* monoclinic SnAgYTe3 [P2_1/m], Y_Ag^× center, 24-atom cell, from the pure elements: PET-OMAD-S (machine-learned potential) ΔEf -1.28 eV
* trigonal GaIn5P4As2 [P3m1], O_i^× center, 36-atom cell, from the pure elements: r2SCAN ΔEf -1.47 eV
* orthorhombic CoHfSi [Pnma], Co_i^× center, 24-atom cell, from the pure elements: HSE06 (remark: doubtful: it includes the strain energy of another functional's geometry) ΔEf 2.68 eV
* Mg3Y3Rh2Zn [P31m], neutral O interstitial, 27-atom cell, from the pure elements: AM05 (remark: doubtful: it includes the strain energy of another functional's geometry) ΔEf -4.39 eV
* monoclinic CuMgKS2 [P2/c], v_Mg^× center, 40-atom cell, from the pure elements: r2SCAN ΔEf 4.75 eV
* orthorhombic Al4SrBaO8 [Imm2], v_O^× center (site 2 of 3), 28-atom cell, from the pure elements: HSE06 (remark: doubtful: it includes the strain energy of another functional's geometry) ΔEf 6.18 eV
* monoclinic Zn3Cd2SSe4 [C2], Zn_Cd^× center, 40-atom cell, from the pure elements: r²SCAN+D3(BJ) ΔEf -0.16 eV
* RuPt2CuAl2 [P-4m2], neutral Ru vacancy, 24-atom cell, from the pure elements: PBEsol ΔEf 0.26 eV
* RuNiCu8Al2 [P3m1], neutral Ru-on-Cu antisite (site 8 of 8), 36-atom cell, from the pure elements: optPBE-vdW ΔEf -0.10 eV
* trigonal V2W2S5Te3 [P3m1], Cu_i^× center, 36-atom cell, from the pure elements: BEEF-vdW (remark: doubtful: it includes the strain energy of another functional's geometry) ΔEf -0.25 eV
* rhombohedral Al2Ga2BAs5 [R3m], B_Ga^× center (site 1 of 2), 40-atom cell, from the pure elements: WC (remark: doubtful: it includes the strain energy of another functional's geometry) ΔEf 1.12 eV
* Ca2Zn6Si3 [P31m], neutral Zn-on-Ca antisite, 33-atom cell, from the pure elements: LDA (remark: doubtful: it includes the strain energy of another functional's geometry) ΔEf 3.58 eV
* monoclinic NbTaY6O14 [C2/m], v_O^× center (site 1 of 5), 44-atom cell, from the pure elements: r²SCAN+D3(BJ) ΔEf 6.22 eV
* YCu2Bi2Te2O4 [I4/mmm], neutral Bi vacancy, 33-atom cell, from the pure elements: SevenNet-0 (machine-learned potential) (remark: doubtful: it includes the strain energy of another functional's geometry) ΔEf 4.14 eV
* LaRhNiSnSb [P4/nmm], neutral Rh-on-Sn antisite, 30-atom cell, from the pure elements: PET-MAD-S 1.6 (machine-learned potential) ΔEf 0.69 eV
* tetragonal SnHgK2Se4 [I-42m], v_Se^× center, 32-atom cell, from the pure elements: PBEsol ΔEf 1.16 eV
* monoclinic In6P4AsSb [C2], O_i^× center, 36-atom cell, from the pure elements: PBEsol ΔEf -1.52 eV
* tetragonal HfY2N3 [I4/mmm], v_Hf^× center, 30-atom cell, from the pure elements: HSE06 (remark: doubtful: it includes the strain energy of another functional's geometry) ΔEf 2.94 eV
* trigonal Mo5Nb4 [P-3m1], v_Mo^× center (next to 1 Mo and 7 Nb), 36-atom cell, Nb-rich: r²SCAN+SOC (remark: doubtful: it includes the strain energy of another functional's geometry) ΔEf 2.99 eV
* rhombohedral ZrLaN2 [R-3m], N_i^× center, 28-atom cell, from the pure elements: MACE-MPA-0 (machine-learned potential) ΔEf 2.22 eV
* rhombohedral InCd2SbO6 [R3], Sb_Cd^× center (6-fold site), 30-atom cell, from the pure elements: BLYP (remark: doubtful: it includes the strain energy of another functional's geometry) ΔEf 1.78 eV
* hexagonal Ir3LuB2 [P6/mmm], v_Lu^× center, 36-atom cell, from the pure elements: vdW-DF (remark: doubtful: it includes the strain energy of another functional's geometry) ΔEf 3.26 eV
* tetragonal Al9Cu2Ir [P4/mmm], v_Cu^× center, 48-atom cell, from the pure elements: optB88-vdW (remark: doubtful: it includes the strain energy of another functional's geometry) ΔEf 0.39 eV
* Ga2Al2P3As [C2], neutral P-on-As antisite, 32-atom cell, from the pure elements: LDA (remark: doubtful: it includes the strain energy of another functional's geometry) ΔEf -0.19 eV
* rhombohedral ZnMg3Ca2 [R-3m], Zn_Mg^× center, 24-atom cell, from the pure elements: BEEF-vdW (remark: doubtful: it includes the strain energy of another functional's geometry) ΔEf -0.24 eV
* tetragonal InFe2Hf3 [P4/mmm], Hf_Fe^× center, 24-atom cell, from the pure elements: PBEsol ΔEf 2.61 eV
* RuAgO3 [Pmmm], neutral Ag vacancy, 30-atom cell, from the pure elements: PBEsol ΔEf 0.22 eV
* tetragonal SnAlGa5 [P4/mmm], H_i^× center, 28-atom cell, from the pure elements: r2SCAN ΔEf 1.52 eV
* Zr2Co6B [Fm-3m], neutral B vacancy, 36-atom cell, from the pure elements: PBEsol ΔEf 2.56 eV
* monoclinic GaIn2BP4 [Pm], v_P^× center (site 1 of 4), 32-atom cell, from the pure elements: HSE06 (remark: doubtful: it includes the strain energy of another functional's geometry) ΔEf 0.88 eV
* monoclinic Al2Ga4Ca3 [C2/m], Al_Ca^× center (13-fold site), 27-atom cell, from the pure elements: PBEsol ΔEf 1.74 eV
* tetragonal Zn4Ca2GeSi3 [P-4m2], v_Ca^× center, 30-atom cell, from the pure elements: PBEsol ΔEf 2.81 eV